Computed values

As on Si's site next to interstitial Si in diamond cubic Si (Fd-3m) (in its lowest form at each charge) was studied in hybrid DFT (HSE06) (remark: the pair may not be bound; a charge isn't stable at this strain), where its thermodynamic transition level +3/+1 above the valence band edge for +2% biaxial strain on (001), in the most stable defect orientation equals -0.072 eV.

Within hybrid DFT (HSE06), Cl at the As position in GaAs (in its lowest form at each charge) (remark: a charge isn't stable at this strain) is found to have a thermodynamic transition level +2/0 above the valence band edge for +2% biaxial strain on (001), in the most stable defect orientation of 0.957 eV.